First-principles data

r²SCAN gives an O atom (bonded to 1 Ga and 3 Zn; to 1 In, 1 Ga and 3 Zn without the defect; 3.18 Å from the defect) at an O vacancy (charge 0; the missing O was bonded to 1 Ga and 3 Zn; nearest metals Zn at 1.7 Å, Zn at 1.8 Å, Ga at 1.8 Å, Zn at 2.6 Å and In at 3.4 Å) in a-InGaZnO4 (remark: such values missed their lab check; a learned potential made the glass; the sign means little, as η is near 1) a ¹⁷O quadrupolar coupling constant C_Q of -2.36 MHz and an asymmetry parameter of the nuclear quadrupole interaction of 0.91.